First-principles data

a-HfO$_{2}$ slab with 6.7 surface OH per nm², reaction O-H* + HfCp(NMe2)3 → O-Hf(C5H5)(NMe2)2* + HNMe2 (HfCp(NMe2)3 = (cyclopentadienyl)tris(dimethylamido)hafnium) at a full inhibitor layer of 1,2,4-triazole (bound by triazole + OH* → C2H2N3* + H2O; 4.2 per nm²), less one molecule per cell,, 1.19 nm² periodic slab model by r2SCAN+rVV10 (remark: not checked against measurements; a surface atom is drawn up, over an unknown barrier; from a constrained structure, not a true saddle; one patch of a glass that a learned potential made; the top may be a constrained point on the way into the layer) → transition-state level, with the zero of energy at the separated reactants 0.24 eV, change in transition-state energy on inhibition, inhibited minus uninhibited, most favourable site on each surface 1.97 eV
clean Ru(0001) surface, reaction HfCl4 → HfCl3* + Cl* at a full inhibitor layer of acetone (bound by acetone → C3H5O* + ½ H2; 4.4 per nm²), less one molecule per cell,, 1.57 nm² periodic slab model by r2SCAN+rVV10 (remark: not checked against measurements; from a constrained structure, not a true saddle; the inhibitors move aside, over an unknown barrier) → transition-state level, with the zero of energy at the separated reactants -1.73 eV, change in transition-state energy on inhibition, inhibited minus uninhibited, most favourable site on each surface 1.09 eV